Formula & Space group & Method & Result & lab value \\
\hline
MgO & P63mc & r2SCAN & E_f -2.84 eV atom⁻¹ & MgO (Fm-3m): formation enthalpy = -603 kJ/mol (from combustion enthalpy of the element) \\
Y2Pt4Al3 & Cmce & r2SCAN & plasma frequency 3.24 eV; RMS Fermi velocity 3.89 ×10⁵ m/s; product of resistivity and mean free path 19.7 ×10⁻¹⁶ Ω m²; smallest principal plasma frequency 3.08 eV; highest plasma frequency ω_p in any direction 3.43 eV; best-axis ρλ 18.3 ×10⁻¹⁶ Ω m² & - \\
C22H12N6NiS4 & P-1 & r2SCAN+rVV10 & electron effective mass 3.50 mₑ & - \\
Y2(CO3)3 & I213 & r2SCAN & energy separation ΔE to the next valence band 0.00 eV & - \\